Computed values

BiSbTeSe2 (space group R3m, rhombohedral) / r2SCAN+rVV10 / formation energy: -0.32 eV per atom
W31Zn (space group Fm-3m, cubic), (111) face / DFT-r2SCAN / surface energy: 3.63 J/m²
CoSO4 (space group Cmcm) / DFT-r2SCAN / density: 3.87 g/cm³ / cohesive energy: 4.58 eV/atom [experiment: density 3.87 g/cm³ (low-temperature orthorhombic, NiSO4 type, powder, 298 K)]
HfNb3C4 (space group Pm-3m) / DFT-r2SCAN / volume: 11.5 Å³ per atom